Simulation summary

| crystal | space group | case | theory | remark | surface energy [J/m2] |
|---|---|---|---|---|---|
| Ag16Mg7SnGe8O32 | I-4 | (101)-oriented surface | r2SCAN | may be polar | 0.78 |
| CdZn2Te3 | Cc | (33-1) surface | r2SCAN | - | 0.30 |
| Sc3Ni2Al4 | P-6 | (12-30)-oriented surface, spin-paired calculation | r2SCAN | - | 1.79 |
| Mg4TeSe2S | P-4m2 | (100)-oriented surface | r2SCAN+rVV10 | - | 0.59 |
| Hf6Zr3N | P6_3/mcm | (11-22)-oriented surface | r2SCAN | - | 2.03 |
| Pd7Au5 | C2/m | (100)-oriented surface | r2SCAN | - | 1.37 |
| RuSb | Pnma | (101)-oriented surface | PBEsol | - | 1.45 |
| orthorhombic MnNiGe | Pnma | (112)-oriented surface | r2SCAN | - | 1.40 |